Computed values

transition-state theory with Eckart tunneling on CCSD(T)//ωB97X-D3(BJ) gives the reaction of NbF2I3 with HI to form NbFI4 and HF in the gas phase (remark: the same calculation in ωB97M-V missed its lab check on rates; its basis overbinds saddles with such heavy atoms, so the barrier is probably too low) a decadic logarithm of the reaction rate constant in cm³ per molecule per second at 100 °C in the high-pressure limit of -20.4, a decadic logarithm of the reaction rate constant in cm³ per molecule per second at 200 °C in the high-pressure limit of -19.0, a decadic logarithm of the reaction rate constant in cm³ per molecule per second at 300 °C in the high-pressure limit of -18.0 and a decadic logarithm of the reaction rate constant in cm³ per molecule per second at 400 °C in the high-pressure limit of -17.3.
transition-state theory with Eckart tunneling on r²SCAN-D4//ωB97X-D3(BJ) predicts that the gas-phase conversion of HfCl4 to Hf(SiCl3)Cl3 via silylation by Si2Cl6 with release of SiCl4 (remark: not checked against measurements) has a decadic logarithm of the reaction rate constant in cm³ per molecule per second at 100 °C in the high-pressure limit of -42.5, a decadic logarithm of the reaction rate constant in cm³ per molecule per second at 200 °C in the high-pressure limit of -36.7, a decadic logarithm of the reaction rate constant in cm³ per molecule per second at 300 °C in the high-pressure limit of -33.0 and a decadic logarithm of the reaction rate constant in cm³ per molecule per second at 400 °C in the high-pressure limit of -30.2.
transition-state theory with Eckart tunneling on r²SCAN-D4//ωB97X-D3(BJ) gives gas-phase abstraction from Ga(C2H5)3 by atomic oxygen to form Ga(CH3CH)(C2H5)2 and OH (remark: in ωB97M-V at 300 °C it's limited by collisions, so only an upper bound; overstated, as the saddle lies below the reactants; the pair may be trapped as a complex) a decadic logarithm of the reaction rate constant in cm³ per molecule per second at 100 °C in the high-pressure limit of -9.2, a decadic logarithm of the reaction rate constant in cm³ per molecule per second at 200 °C in the high-pressure limit of -9.2, a decadic logarithm of the reaction rate constant in cm³ per molecule per second at 300 °C in the high-pressure limit of -9.1 and a decadic logarithm of the reaction rate constant in cm³ per molecule per second at 400 °C in the high-pressure limit of -9.1.
transition-state theory with Eckart tunneling on ωB97M-V//ωB97X-D3(BJ) gives the vapor-phase conversion of Sn(CH3)2Cl2 and Al(CH3)3 into Sn(CH3)3Cl and Al(CH3)2Cl by exchange of ligands (remark: not checked against measurements; overstated, as the saddle lies below the reactants) a decadic logarithm of the reaction rate constant in cm³ per molecule per second at 100 °C in the high-pressure limit of -17.0, a decadic logarithm of the reaction rate constant in cm³ per molecule per second at 200 °C in the high-pressure limit of -16.6, a decadic logarithm of the reaction rate constant in cm³ per molecule per second at 300 °C in the high-pressure limit of -16.4 and a decadic logarithm of the reaction rate constant in cm³ per molecule per second at 400 °C in the high-pressure limit of -16.1.
transition-state theory with Eckart tunneling on PW6B95-D3(BJ)//ωB97X-D3(BJ) gives the gas-phase conversion of Mo(CH2CHCH2)4 to Mo(CH2CHCH2)3(SiH3) via silylation by SiH4 with release of CH3CHCH2 (remark: not checked against measurements; part of the path wasn't followed, so the barrier may be higher) a decadic logarithm of the reaction rate constant in cm³ per molecule per second at 100 °C in the high-pressure limit of -27.2, a decadic logarithm of the reaction rate constant in cm³ per molecule per second at 200 °C in the high-pressure limit of -24.1, a decadic logarithm of the reaction rate constant in cm³ per molecule per second at 300 °C in the high-pressure limit of -22.1 and a decadic logarithm of the reaction rate constant in cm³ per molecule per second at 400 °C in the high-pressure limit of -20.6.
transition-state theory with Eckart tunneling on PBE0-D3(BJ)//ωB97X-D3(BJ) gives the gas-phase silylation WOCl4 + Si2Cl6 → WO(SiCl3)Cl3 + SiCl4 (remark: not checked against measurements) a decadic logarithm of the reaction rate constant in cm³ per molecule per second at 100 °C in the high-pressure limit of -43.1, a decadic logarithm of the reaction rate constant in cm³ per molecule per second at 200 °C in the high-pressure limit of -37.3, a decadic logarithm of the reaction rate constant in cm³ per molecule per second at 300 °C in the high-pressure limit of -33.6 and a decadic logarithm of the reaction rate constant in cm³ per molecule per second at 400 °C in the high-pressure limit of -30.9.
transition-state theory with Eckart tunneling on r²SCAN-D4//ωB97X-D3(BJ) predicts that the homogeneous gas reaction SiH(CH3)3 + SiHCl → CH3SiH(CH3)SiHClCH3 (bond insertion) (remark: the same calculation in ωB97M-V missed its lab check on rates; may be far slower at low pressure) has a decadic logarithm of the reaction rate constant in cm³ per molecule per second at 100 °C in the high-pressure limit of -21.4, a decadic logarithm of the reaction rate constant in cm³ per molecule per second at 200 °C in the high-pressure limit of -20.0, a decadic logarithm of the reaction rate constant in cm³ per molecule per second at 300 °C in the high-pressure limit of -19.1 and a decadic logarithm of the reaction rate constant in cm³ per molecule per second at 400 °C in the high-pressure limit of -18.4.
transition-state theory with Eckart tunneling on ωB97M-V//ωB97X-D3(BJ) predicts that Co(acac)2 + O → Co(CH3C(O)CHC(CH2)O)(acac) + OH in the gas phase (acac: acetylacetonate) (remark: not checked against measurements; the pair may be trapped as a complex) has a log10 of the rate constant in cm³ molecule⁻¹ s⁻¹ (100 °C, sextet path, high-pressure limit) of -15.2, a log10 of the rate constant in cm³ molecule⁻¹ s⁻¹ (200 °C, sextet path, high-pressure limit) of -14.7, a log10 of the rate constant in cm³ molecule⁻¹ s⁻¹ (300 °C, sextet path, high-pressure limit) of -14.3 and a log10 of the rate constant in cm³ molecule⁻¹ s⁻¹ (400 °C, sextet path, high-pressure limit) of -14.0.